Compound & Symmetry & System & Method & Remark & Result & experimental value \\
\hline
TaFe4Au & F-43m & - & r2SCAN & doubtful; without LO-TO splitting & highest-frequency Γ mode without LO–TO splitting 401 cm⁻¹ & - \\
YIrAgAl5 & C2/m & [010] axis strained uniaxially by +2% & r2SCAN+D3(BJ) & - & volume 18.0 Å3/atom & - \\
Ti5Mo4Co & P4/mmm & - & r2SCAN+rVV10 & - & net magnetization 0.02 Bohr magnetons per atom & - \\
SrRuO3 & I4/mcm & at 3 GPa & LDA+SOC & - & calculated electronic band gap 0.00 eV & SrRuO3 (Pnma) at ambient pressure: band gap 0 eV (a metal, no gap) \\
Ca2ZrO4 & I4/mmm & - & r2SCAN & - & volume 14.4 Å3/atom & - \\
Na2ZnSnTe4 & I-4 & - & HSE06 & - & calculated electronic band gap 2.03 eV & - \\
La6GePb2 & Amm2 & - & LAK & - & mean density of states in a window of roughly ±0.2 eV centred on EF 0.780 states/eV per atom & - \\
ordered Hf1.5Ti0.5Fe & Amm2 & - & rMS-RPBEl & - & net magnetization 0.18 Bohr magnetons per atom & - \\
Ba3Al2Ge2 & Immm & - & HISS & - & ΘD (elastic) 244.5 K & - \\
Sn4C3O & Cmmm & - & AM05 & - & mean density of states in a window of roughly ±0.2 eV centred on EF 0.193 states/eV per atom & - \\
YbPdAs & P-62m & at 4 GPa & HSE06 & 4f levels left out & calculated electronic band gap 0.00 eV & - \\
ZrPd8 & I4/mmm & - & GFN1-xTB (tight binding) & - & compression modulus 136 GPa & - \\
Ti8SiGeC4S2 & Imm2 & at 8 GPa & PET-MAD-S 1.6 (machine-learned potential) & - & volume 12.2 Å3/atom & - \\
Co3Ga2In2 & R-3m & - & r2SCAN & - & mass per unit volume 8.767 g cm⁻³; mean distance to the closest neighbouring atom 2.440 Å; lattice parameter a 4.269 Å; unit-cell parameter c 19.65 Å; mean In-site bond distance (CN = 7) 2.613 Å & - \\
KTlO & C2/m & [010] axis strained uniaxially by -2.4% & PBEsol & - & lowest zone-center optical phonon frequency (negative if imaginary) 51.08 cm⁻¹; direction-averaged optical dielectric constant 5.224; directionally averaged long-wavelength refractive index 2.286 & - \\
ZrRuMnAl & F-43m & [001] axis strained uniaxially by +0.8% & PBEsol+DMFT & - & long-time d-shell moment in the paramagnet (maximum over sites) 2.250 μ_B; largest equal-time local magnetic moment of any d shell 2.747 μ_B & - \\